Compound; Case; Method; Remark; Binding energy Eb of the silicon 2p3/2 level with respect to the vacuum level of the surface without adsorbates (calibrated to one measured line) [eV]; Si 2p3/2 CLS relative to the substrate component [eV]
bare Si(100), with buckled dimers (p(2×2)); "surface Si atom (bonded to 3 Si, and to Si of the adsorbate; 0.2 Å below the adsorbate-free surface's top heavy atom) beside reacted SiMe3F (split into C3H9Si (on Si) and F (on Si)), coverage 0.85 per nm²"; HSE06 ΔSCF on r2SCAN+rVV10 geometries; "its lab check passed, but had no case like this; other products may be lower"; 104.21; -0.08
α-cristobalite SiO₂ (101) with a trimethylsiloxy grafting density of 2.4 nm⁻² and a surface OH density of 2.4 nm⁻²; "surface Si atom (bonded to O and 2 C, and to O of the adsorbate; 1.3 Å below the adsorbate-free surface's top heavy atom) beside reacted hexafluoroacetylacetone (enol) (turned into C6H5F6O2 (with CH3 from the slab, on Si)), 0.61 nm⁻² coverage"; HSE06 ΔSCF on r2SCAN+rVV10 geometries; "its lab check passed, but had no case like this; one of several forms of this termination; other products may be lower"; 106.64; -1.23